Calculated properties

| formula | space group | case | method | remark | result |
|---|---|---|---|---|---|
| Ge(100)-(2×1) passivated with one Cl per dimer atom (two per dimer) | - | etch step (*Ge)GeCl3 → *GeCl + GeCl2(g) (GeCl2 leaving; once the site has reacted with 2 Cl2), simulation cell with a 1.28 nm² cross-section parallel to the surface | r²SCAN+rVV10 | includes the strain of a crowded layer | Ge-Cl separation at the saddle point (bond formed in the reaction) 2.49 Å; r(Ge-Cl) at the TS, bond broken 2.79 Å; Ge···Ge separation in the transition state, a bond that is broken 2.56 Å; lower limit of the imaginary vibrational frequency at the transition state 63 1/cm |
| gas-phase protolysis Ni(CH2CHCH2)Cp + N2H4 → Ni(NH2NH)Cp + CH3CHCH2 | - | - | transition-state theory with Eckart tunneling on r²SCAN-D4//ωB97X-D3(BJ) | the same calculation in ωB97M-V missed its lab check on rates | log10 of the bimolecular rate constant in cm³/(molecule·s) at 100 °C (high-pressure limit) -20.9; log10 of the bimolecular rate constant in cm³/(molecule·s) at 200 °C (high-pressure limit) -19.5; log10 of the bimolecular rate constant in cm³/(molecule·s) at 300 °C (high-pressure limit) -18.6; log10 of the bimolecular rate constant in cm³/(molecule·s) at 400 °C (high-pressure limit) -17.9 |
| reaction Ti(cyclo[CCHCHCHCHCH])* → Ti* + cyclo[CCHCHCHCHCH]* on Si-terminated TiSi(210) (axes b < c < a) | - | - | harmonic transition-state theory on RPBE//rev-vdW-DF2 | - | lg(k_fwd/s⁻¹) at 200 °C -8.0; lg(k_fwd/s⁻¹) at 300 °C -4.2; lg(k_fwd/s⁻¹) at 400 °C -1.5; log10 kb (s⁻¹ per site, unit coverages) at 300 °C 10.4 |
| N solute at the (11-23)[1-100] STGB in hcp Ru | - | at interstitial sites, 3.63 atoms nm⁻² of solute | r²SCAN + Landauer transport | this method missed its lab check on pure metals' clean boundaries; may not be converged | change in specific resistance relative to the clean grain boundary -0.017 fΩ m²; RA 0.632 fΩ m²; mean electron reflection probability 52.4 %; G/A (Landauer) 0.8291 ×10¹⁵ S/m² |
| amorphous InGaZnO4 (cooled at 270 K/ps) | - | O atom (bonded to 2 In and 1 Ga; 3.96 Å from the defect) at interstitial H (charge -1; as H on metal; nearest metals Ga at 1.6 Å, Ga at 2.2 Å, In at 2.2 Å, Ga at 2.8 Å and Zn at 3.0 Å) | HSE06 on r²SCAN geometries | such values missed their lab check; a learned potential made the glass; usually not the lowest form at this charge | oxygen-17 quadrupolar coupling C_Q 5.14 MHz |
| Cu atom inserted into amorphous SiBCN containing 8% H | - | EF = (E_VBM + E_CBM)/2 | DD-PBE0 on r²SCAN geometries | not checked against measurements; the glass is a bond-switching model; no lower charge was tried; the guest binds to a flaw of the glass in some cells | preferred charge state -1 e |
| diamond cubic Si | Fd-3m | Se on Si's site next to Sn on Si's site, charge +2, atom: Si with 3 Si at 2.34 to 2.36 Å and 1 Se at 2.48 Å, 2.5 Å from the defect | HSE06 ΔSCF on r²SCAN geometries | such values missed their lab check; one k-point can split like atoms by about 0.3 eV; the frozen core may make Si's shifts 10 to 20% too large | EB(Si 2p) − EB(Si 2p, perfect crystal) 1.52 eV |
| Si–Cl bond cleavage by F⁻ in Si(SiH3)3–Cl (a cluster model of halogen-etched silicon) in aqueous solution | - | 6 additional explicit water molecules, 1 M etchant, associative mechanism | r²SCAN-D4/SMD//B3LYP-D4 | this method missed its lab check | Gibbs free energy of the reactant complex relative to the separated reactants at 25 °C 17.1 kJ/mol; ΔG(separated reactants → intermediate adduct) at 25 °C -17.1 kJ/mol; free energy of the product complex with respect to the isolated reactants at 25 °C -29.1 kJ/mol |